Calculated properties

1. omega-phase titanium, +2.4% strain along [1$\bar{1}$00], no Poisson relaxation: HSE06 calculated band gap 0.00 eV [measured: unstrained Ti (hexagonal): band gap 0 eV (a metal, no gap)]
2. Co$_2$AsPO$_8$ (P$\bar{1}$): rVV10 bulk modulus 84 GPa
3. MgZn$_2$CdTe$_2$Se$_2$ (Pm): PET-MAD-S 1.6+D3(BJ) (machine-learned potential) volume 27.6 Å³ per atom
4. MgCdSi2As4 (I-4), +2.4% uniaxial strain along [110], other dimensions held: HSE06 calculated smallest direct gap 1.740 eV
5. LiAgS (Cmme): PBEsol transverse speed of sound in a polycrystal 1.697 km/s, elastic Debye temperature 215.3 K
6. K$_3$NaZn$_2$Se$_4$ (Cm): PET-MAD-S 1.6 (machine-learned potential) shear modulus (Hill average) 8.94 GPa, Young's modulus (Hill average) 23.90 GPa, Poisson's ratio (Hill average) 0.337, longitudinal speed of sound in a polycrystal 3.237 km/s, transverse speed of sound in a polycrystal 1.605 km/s, elastic Debye temperature 176.4 K
7. Pd2CuSn4 (R-3m), at 1 GPa: r2SCAN change in volume -1.054 %
8. LiBeP (P6$_3$/mmc): PBEsol lowest optical phonon at the zone centre (negative if imaginary) -135.1 cm⁻¹
9. Ta$_4$Nb$_4$NiPd$_3$ (I4mm), at a pressure of 3 GPa: r2SCAN change in volume -1.438 %
10. wolframite-type scandium tantalate, under uniaxial strain of -2% in the [100] direction: r2SCAN volume 11.6 Å³ per atom
11. KCuTe (P6$_3$/mmc): HSE03 calculated smallest direct gap 1.473 eV
12. MnNi$_4$ (I4/m): HISS (remark: doubtful: it relaxed to a cell whose proportions differ from the given one's by over 8%) density of states within about 0.4 eV of the Fermi level 0.279 states/eV per atom, spin polarisation near the Fermi level -25.27 %, largest spin moment on one atom 4.188 μB [measured: Ni0.8Mn0.2 (alloy): ordered moment 0.98 μB (for Mn, 96 K, in 20 kOe field, neutron diffuse scattering)]